[r2SCAN+rVV10] layered hexagonal (held flat) AlN with Ca on 8.33% of the cation sites and Zr on 8.33% of the cation sites, clamped to the wurtzite phase's (0001) plane at 0% biaxial strain, one quasi-random Al40Ca4Zr4N48 cell: CN_eff(N) = 3.3, average length of bonds to N = 1.859 Å
[ωB97M-V/SMD//B3LYP-D4] attack by H₂O₂, with retention of its O–O bond, that ruptures the Sc–O bond of a ScCl₂(H₂O)-OSc(OH)₂(H₂O) cluster representing Sc₂O₃ in aqueous medium, 3 further explicit waters, etchant at 1 mol/L, a path on which the metal first binds the new group (remark: this method missed its lab check; includes the metal's uptake of water; the metal may hold too few waters; forms with a further bridge, which can be much lower, were left out): relative electronic energy of the product complex (separated reactants set to zero) = -154.6 kJ mol⁻¹
[PBEsol on HSE06 geometries] diamond (C), Pd_C, charge -2, spin 1, about C3v symmetry, nucleus: C with 4 C at 1.49 to 1.57 Å, 2.56 Å from the atom with the most spin, mean of 6 alike: isotropic ¹³C hyperfine coupling constant = -3.93 MHz, axial component b of the carbon-13 hyperfine tensor (A∥ = a + 2b) = -0.52 MHz, spin density integrated over the atom's Voronoi cell = 0.015 electrons
[PBEsol ΔSCF on r2SCAN+rVV10 geometries] clean AlN(101̄0) surface, C atom (bonded to 2 F and C, and to N of the surface) of intact adsorbed hexafluorobutadiene, coverage 1.08 per nm² (remark: not checked against measurements; at best metastable, as a reacted form is lower): C 1s binding energy shift relative to C bonded to 2 F and C in gas-phase C₄F₆ = -1.17 eV
[HSE06 on r2SCAN geometries] amorphous Ga-Zn oxide (Ga:Zn = 1:5), Zn atom (bonded to 3 O; to 4 O without the defect; 2.77 Å from the defect) at an O vacancy holding one H (charge +1; as H on metal; the missing O was bonded to 5 Zn; nearest metals Zn at 2.1 Å, Zn at 2.1 Å, Zn at 2.4 Å, Zn at 2.4 Å and Zn at 2.8 Å) (remark: such values missed their lab check; a learned potential made the glass): ⁶⁷Zn C_Q = 52.2 MHz
[DFT-LDA] AlN:Be,Si (8.33 and 8.33 cat%, respectively), layered hexagonal structure with the layers fixed flat, stress-free, one quasi-random Al40Be4Si4N48 cell (remark: not checked against measurements): total energy relative to the wurtzite structure = 204.5 meV per formula unit
[GGA-PBEsol] α-cristobalite SiO₂(101) slab bearing 4.9 single silanols (≡Si-OH) per square nanometer of surface, band of the Si-O stretch of OH bonded to Si (mixed with the motion of the slab's own bonds; the lower in wavenumber of 2 such; 2 modes per cell) at the reacting site before the step O-HfCl3* + O → O-HfOCl2* + Cl (earlier: HfCl4 binds at O-H and loses Cl as HCl), 1.6 nm² cell: mean bond distance of the stretching bonds = 1.641 Å
[transition-state theory on HSE06-D3(BJ)//r2SCAN+rVV10] β-phase Si₃N₄(0001) at coverages of 6.0 NH₂ nm⁻² and 6.0 NH nm⁻², reaction N-SiF3* + NH3 → N-SiF2(NH2)* + HF (co-reactant's ligand exchange; following N-H* + SiF4 → N-SiF3* + HF; the grafted Si is bonded to one NH of the surface), 1.50 nm² cell (remark: r2SCAN+rVV10 missed its lab check on barriers; the products lie above the transition state): log10 of the rate constant (s⁻¹) for reaction from the adsorbed state at 300 °C = 6.5, log10 of the rate constant (s⁻¹) for reaction from the adsorbed state at 400 °C = 7.5